Simulation summary

[r2SCAN] Sc6Ru5Si (space group Cmmm): number of electrons in occupied 3d states per Sc atom = 1.8, DOS-weighted average of E − E_F over occupied Sc 3d states = -2.06 eV, number of electrons in occupied 4d states per Ru atom = 7.5, DOS-weighted average of E − E_F over occupied Ru 4d states = -1.94 eV, number of electrons in occupied 3p states per Si atom = 3.1, DOS-weighted average of E − E_F over occupied Si 3p states = -3.09 eV